DFT results

When Ni (Fm-3m) is measured, the saturation moment per atom is 0.616 μB (fcc, ground state, T = 0). Within GGA-PBEsol, Ni in Fm-3m is found to have a net magnetization of 0.62 μ_B/atom.
Measurements on unstrained YCrO3 (orthorhombic perovskite, Pnma) find an ordered moment of 3 μB (for Cr, neutron diffraction). Within r²SCAN, YCrO3 in R-3c, no. 167 (biaxially strained by -1.5% in the (0001) plane) is found to have a largest local magnetic moment (spin contribution) of 2.745 Bohr magnetons.